crystal	theory	computed electronic band gap [eV]
penkvilksite-1M (Na2TiSi4O11·2H2O)	r2SCAN meta-GGA	3.88